## h-BN [P63/mmc], Be on B's site, at the measured lattice, charge 0, spin 1/2, about C2v symmetry, nucleus: Be with 3 N at 1.54 to 1.58 Å, part of the defect, 1.58 Å from the atom with the most spin
HSE06 results
⁹Be hyperfine eigenvalue with the smallest magnitude: 2.22 MHz
middle in absolute value of the three ⁹Be principal hyperfine couplings: 4.60 MHz
principal hyperfine value of Be-9, largest in magnitude: 5.08 MHz